BaNi2Ge2 (Pnma) / r2SCAN meta-GGA / heat of formation -0.53 eV/atom
Ga3SbP2 (Cc) / HSE06 hybrid DFT / heat of formation -0.39 eV/atom
orthorhombic PtCo₂SrO₆ (Cmmm) / r2SCAN meta-GGA / heat of formation -1.42 eV/atom
Na2TiWO6 (P21/c) / r2SCAN meta-GGA / heat of formation -2.62 eV/atom
Lu2Ni2Bi (Cmmm) / r2SCAN meta-GGA / heat of formation -0.57 eV/atom
hexagonal Bi₅Rh₃Cs (P6/mmm) / r2SCAN meta-GGA / heat of formation -0.23 eV/atom
rhombohedral ZnLi₃NCl₂ (R3m) / r²SCAN+D4 / heat of formation -1.32 eV/atom
rock-salt BaS / r2SCAN meta-GGA / heat of formation -2.43 eV/atom; vs measured: formation enthalpy = -464 kJ/mol (298 K)